First-principles data

r2SCAN predicts that the point defect Ge_{Se} in sphalerite ZnSe has a Bader charge of the Ge atom in charge state +4 of 0.72 e.
r2SCAN predicts that Ge on As's site in luzonite Ga3AlAs4 (P-43m) (an ordered alloy) has a Bader charge of the Ge atom in charge state 0 of -0.71 e and a Bader charge of the Ge atom in charge state -1 of -0.90 e.
r2SCAN+rVV10 predicts that a neutral Ge atom on Ga's site in clean GaAs(110) (1.35 nm² cell) has a Bader atomic charge of Ge in layer 1 of 0.37 e, a Bader charge of the Ge atom in the second atomic layer of 0.49 e, a q(Ge) from Bader partitioning, layer 3 of 0.49 e, a Bader charge of Ge in layer 4 of 0.51 e and a Bader charge of Ge in the sixth atomic layer of 0.47 e.